{"compound": "Zr3TaSe8", "space_group": "C2/m, No. 12", "method": "rev-vdW-DF2", "remark": "doubtful: it includes the strain energy of another functional's geometry", "ΔE vs. R-3m order [meV per atom]": -0.100}
{"compound": "In4Ga3P6Sb", "space_group": "R3m, No. 160", "method": "PET-OMat-S (machine-learned potential)", "formation energy [eV per atom]": -0.24}
{"compound": "Hf2CrPt", "space_group": "P4/mmm, No. 123", "method": "r²SCAN+rVV10", "near-Fermi-level density of states (DOS, window half-width ≈ 0.2 eV) [states/eV per atom]": 0.667, "mean Fermi velocity ⟨vF⟩ [10⁵ m/s]": 4.097, "spin polarization P close to the Fermi level [%]": -51.12, "maximum site-projected spin moment [μ_B]": 1.308}
{"compound": "ScGaGe", "space_group": "Cmcm", "system": "on the lattice of ScSiGe", "method": "r²SCAN", "ΘD (elastic) [K]": 339.7}
{"compound": "Cu2Pb3Se3Te2", "space_group": "R-3m", "method": "PET-OMat-S (machine-learned potential)", "cell volume per atom [A^3/atom]": 25.7}
{"compound": "Sr5Ag", "space_group": "P4/mmm, No. 123", "system": "biaxial ε∥ = +2%, (100) plane", "method": "r²SCAN", "cell volume per atom [A^3/atom]": 48.1}
{"compound": "Al3GaBP5", "space_group": "Cm, No. 8", "system": "-1% uniaxial strain parallel to [001]", "method": "HSE", "computed bandgap [eV]": 1.70}
{"compound": "C28H26Pb2", "space_group": "P-1", "method": "M08-SO", "computed bandgap [eV]": 3.62}
{"compound": "AgSbF6", "space_group": "Fm-3m", "method": "HSEsol", "computed bandgap [eV]": 3.27}
{"compound": "CuSiP2", "space_group": "I-42d, No. 122", "method": "GGA-PBEsol", "formation energy [eV per atom]": -0.14}
{"compound": "Rb2MgCdF6", "space_group": "Fm-3m", "method": "r²SCAN", "shear modulus (VRH average) [GPa]": 36.90, "Young's modulus E in the Hill approximation [GPa]": 94.80, "elastic stiffness constant C11 [GPa]": 135.3, "elastic stiffness constant C12 [GPa]": 42.39, "elastic stiffness constant C44 [GPa]": 31.63}
{"compound": "FePdSe4", "space_group": "P21/c, No. 14", "method": "r²SCAN", "near-Fermi-level density of states (DOS, window half-width ≈ 0.4 eV) [states/eV per atom]": 0.620}
{"compound": "Fe2CoGe", "space_group": "F-43m, No. 216", "method": "r²SCAN", "near-Fermi-level density of states (DOS, window half-width ≈ 0.2 eV) [states/eV per atom]": 0.671, "mean Fermi velocity ⟨vF⟩ [10⁵ m/s]": 3.624, "spin polarization P close to the Fermi level [%]": -38.64, "maximum site-projected spin moment [μ_B]": 2.815}
{"compound": "Y2Pt4InGa", "space_group": "P-3m1, No. 164", "method": "HSE", "near-Fermi-level density of states (DOS, window half-width ≈ 0.2 eV) [states/eV per atom]": 0.423}
{"compound": "SrCF", "space_group": "C2/m, No. 12", "method": "DFT-LDA", "shear modulus (VRH average) [GPa]": 26.95, "Young's modulus E in the Hill approximation [GPa]": 71.69, "Poisson's ratio νH in the Hill approximation": 0.330, "vL (polycrystal) [km s⁻¹]": 5.170, "polycrystalline transverse sound velocity [km s⁻¹]": 2.605}
{"compound": "FrCsAu6Se4", "space_group": "C2/m, No. 12", "method": "r²SCAN", "hole effective mass (harmonic mean over directions) [m₀]": 0.628}
{"compound": "C18H12Cl4", "space_group": "P-1", "method": "LC-ωPBE", "computed Eg (direct) [eV]": 6.549}
{"compound": "Co2NiPtAl4", "space_group": "Pmm2", "method": "GGA-PBEsol", "compression modulus [GPa]": 185}
{"compound": "Mn5Ni", "space_group": "P-62m, No. 189", "method": "TPSS", "remark": "doubtful: it includes the strain energy of another functional's geometry", "formation energy [eV per atom]": 0.01}
{"compound": "Pb2ZnWO6", "space_group": "Fm-3m, No. 225", "method": "GGA-PBEsol", "compression modulus [GPa]": 156}
{"compound": "Sc3CoRh2Pt6", "space_group": "C2/m, No. 12", "system": "biaxial ε∥ = -1.2%, (001) plane", "method": "r²SCAN", "near-Fermi-level density of states (DOS, window half-width ≈ 0.4 eV) [states/eV per atom]": 0.633, "spin polarization P close to the Fermi level [%]": -10.29, "maximum site-projected spin moment [μ_B]": 2.123, "strain energy per atom [meV per atom]": 5.852, "mean in-plane stress (negative in compression) [GPa]": -5.281}
{"compound": "CdBH5", "space_group": "C2/c, No. 15", "system": "biaxial ε∥ = -1.5%, (001) plane", "method": "SOGGA", "computed Eg (direct) [eV]": 2.268}
{"compound": "trigonal Se", "space_group": "P3121", "system": "+3% uniaxial strain along [11-20]", "method": "MACE-MPA-0+D3(BJ) (machine-learned potential)", "strain energy per atom [meV per atom]": 0.992, "stress along the uniaxial loading direction (positive for tension) [GPa]": 0.367}
{"compound": "Cs2SiS3", "space_group": "C2/m, No. 12", "system": "+1% uniaxial strain parallel to [100]", "method": "HSE", "a-axis lattice constant [Å]": 14.08, "b-axis lattice constant [Å]": 7.215, "c [Å]": 10.16, "density [g/cc]": 3.124, "mean NN distance [Å]": 2.572, "smallest first-neighbour distance of sulfur [Å]": 2.072}
{"compound": "Pb2CSn", "space_group": "Ama2, No. 40", "system": "biaxial ε∥ = +1%, (001) plane", "method": "GAM", "near-Fermi-level density of states (DOS, window half-width ≈ 0.2 eV) [states/eV per atom]": 0.329}
{"compound": "orthorhombic CaZrO3", "space_group": "Pnma", "system": "+1.6% uniaxial strain along [010], other dimensions held", "method": "GGA-PBEsol", "median of the energy distribution of optical transitions [eV]": 7.794, "strain energy per atom [meV per atom]": 2.544, "stress along the uniaxial loading direction (positive for tension) [GPa]": 4.394}
{"compound": "IrGa2O6", "space_group": "Pnnm", "method": "MS0", "near-Fermi-level density of states (DOS, window half-width ≈ 0.4 eV) [states/eV per atom]": 0.461}
{"compound": "PbI2", "system": "two-dimensional crystal, +0.5% in-plane biaxial strain", "method": "HSE06@PBE", "E_vac − E_CBM [eV]": 3.72}
{"compound": "Ni5Co2Sn", "space_group": "I4/mmm, No. 139", "method": "GGA-PBEsol", "compression modulus [GPa]": 204}
{"compound": "TaMnSe5", "space_group": "P21/m, No. 11", "system": "+1.5% uniaxial strain parallel to [010]", "method": "PBEsol+DMFT", "remark": "not the ground state", "largest screened d-shell local moment in the paramagnetic phase [μ_B]": 3.690, "largest instantaneous d-shell magnetic moment [μ_B]": 3.841}
{"compound": "RbFeGaF6", "space_group": "P312, No. 149", "system": "under +1.2% shear between [0001] and [1-100]", "method": "mTASK", "maximum site-projected spin moment [μ_B]": 3.822}
{"compound": "HgBiP", "space_group": "R3m, No. 160", "method": "DFT-LDA", "computed bandgap [eV]": 0.00}